Computed values

r2SCAN predicts that SrCaPt (space group #62) has a states at the Fermi level per eV per atom of its element (Sr 4d) of 0.27, a states at the Fermi level per eV per atom of its element (Ca 3d) of 0.21 and a states at the Fermi level per eV per atom of its element (Pt 5d) of 0.060.
r2SCAN gives Ba2Nb6O15(TeO3)2 (space group #12) a distance to the next valence band of 0.01 eV.